Calculations on Ca2Cu5Ga5 (Pmmm) with r²SCAN yield a theoretical band-gap energy of 0.00 eV. With r2SCAN+rVV10, we obtain for Na3GaAs2 (Ibam) a theoretical band-gap energy of 1.20 eV. Calculations on cubic GdLiRb2F6 (Fm-3m) with HSE yield a theoretical band-gap energy of 8.89 eV. With r²SCAN, we obtain for trigonal VNpPaO6 (P-31c) a theoretical band-gap energy of 0.36 eV. Calculations on cubic RuAgF6 (F-43m) with HSE yield a theoretical band-gap energy of 3.05 eV. With HSE, we obtain for monoclinic AgSbBr4 (C2/c) a theoretical band-gap energy of 2.77 eV. With r2SCAN+rVV10, we obtain for trigonal RhNi2Te6 (P-31m) a theoretical band-gap energy of 0.00 eV. Calculations on monoclinic IrY2O6 (P2_1/c) with GW (G₀W₀@r2SCAN) yield a theoretical band-gap energy of 1.54 eV.